DFT results

formula & symmetry & functional & remark & result \\
\hline
Al$_{3}$H$_{2}$La$_{2}$Si & Imm2, No. 44 & r2SCAN & - & crystal density 4.48 g/cm^3; energy above the convex hull of competing phases 45 meV per atom; E$_{coh}$ 4.04 eV/atom; density of states at the Fermi energy 0.37 per eV per atom \\
CsFe$_{4}$KO$_{7}$ & F$\bar{4}$3m, No. 216 & r2SCAN+U & - & maximum local magnetic moment 3.66 μB; magnetisation μ$_{0M}$ 0.00 T; FM stabilisation energy against the most favourable competing order -203 meV per magnetic atom \\
Co2Ni6Al5Si3 & R3 & PBE & - & magnetic moment per atom 0.0 μB per atom \\
KRbTe$_{3}$ & Pmmn, No. 59 & HSE06 & - & calculated E$_{g}$^dir 1.26 eV \\
Li$_{6}$RbSe$_{3}$ & R$\bar{3}$m, No. 166 & r2SCAN & - & E$_{f}$ -1.2 eV/atom \\
NbMoF6 & P4/mmm & r2SCAN+U & - & maximum local magnetic moment 1.72 μB; magnetisation μ$_{0M}$ 0.08 T; unsigned degree of spin polarisation at E$_{F}$ 100 %; FM stabilisation energy against the most favourable competing order -67.4 meV per magnetic atom \\
CoHfTa & Fddd, No. 70 & PBE & - & bulk elastic modulus 178 GPa \\
Ho$_{2}$NiPt$_{7}$ & I4/mmm, No. 139 & r2SCAN & 4f moments left out; the magnetic order is undecided & magnetic moment per atom 0.2 μB per atom \\
Sc$_{7}$Sn & P$\bar{6}$m2, No. 187 & PBE & - & maximum local magnetic moment 0.08 μB; magnetisation μ$_{0M}$ 0.03 T; unsigned degree of spin polarisation at E$_{F}$ 3 %; FM stabilisation energy against the most favourable competing order 0.0 meV per magnetic atom \\
BeC$_{2}$Li$_{2}$O$_{6}$ & P1, No. 1 & HSE06 & - & average volume per atom 10 A^3/atom \\
PbTe$_{2}$Tl$_{2}$ & R$\bar{3}$m, No. 166 & r2SCAN & - & crystal density 7.97 g/cm^3; energy above the convex hull of competing phases 33 meV per atom; E$_{coh}$ 2.70 eV/atom \\
GeMnNi$_{2}$ & Pmmn, No. 59 & r2SCAN & - & crystal density 8.48 g/cm^3; energy above the convex hull of competing phases 15 meV per atom; E$_{coh}$ 4.39 eV/atom; density of states at the Fermi energy 0.46 per eV per atom \\
Cr2SeS2 & C2/m & r2SCAN & - & crystal density 4.58 g/cm^3; energy above the convex hull of competing phases 55 meV per atom; E$_{coh}$ 4.00 eV/atom; density of states at the Fermi energy 0.18 per eV per atom \\
Ga$_{2}$NiZr$_{6}$ & P$\bar{6}$2m, No. 189 & r2SCAN & - & maximum local magnetic moment 0.05 μB; magnetisation μ$_{0M}$ 0.05 T; unsigned degree of spin polarisation at E$_{F}$ 19 %; FM stabilisation energy against the most favourable competing order 0.0 meV per magnetic atom \\
PtSeSr$_{2}$ & Fm$\bar{3}$m, No. 225 & r2SCAN+rVV10 & - & crystal density 7.28 g/cm^3; energy above the convex hull of competing phases 244 meV per atom; E$_{coh}$ 4.55 eV/atom \\
CaCoO$_{2}$ & Fd$\bar{3}$m, No. 227 & r2SCAN & - & calculated VBM–CBM gap 0.4 eV \\
LuNaO$_{2}$ & R$\bar{3}$m, No. 166 & G0W0 from r2SCAN & - & calculated E$_{g}$,dir − E$_{g}$ (G0W0, no excitonic effects) 0.00 eV \\
CsSe$_{3}$Ta & Cmc2$_{1}$, No. 36 & r2SCAN+rVV10 & - & E$_{f}$ -1.2 eV/atom \\
Ge$_{2}$N$_{3}$Na & Cc, No. 9 & r2SCAN & - & E$_{f}$ -0.2 eV/atom \\
F$_{6}$MnSn & R$\bar{3}$, No. 148 & r2SCAN & - & maximum local magnetic moment 4.24 μB; magnetisation μ$_{0M}$ 0.00 T; FM stabilisation energy against the most favourable competing order -5 meV per magnetic atom \\
CdGeLi$_{2}$ & P6$_{3}$/mmc, No. 194 & r2SCAN & - & E$_{f}$ -0.3 eV/atom \\
tetragonal O$_{3}$PbTe & - & PBE & - & E$_{f}$ -1.1 eV/atom \\
RbCuZnS2 & I4/m & r2SCAN & - & E$_{f}$ -0.9 eV/atom \\
Fe$_{2}$Mn$_{2}$RhZn & P4/nmm, No. 129 & r2SCAN & - & calculated VBM–CBM gap 0.0 eV \\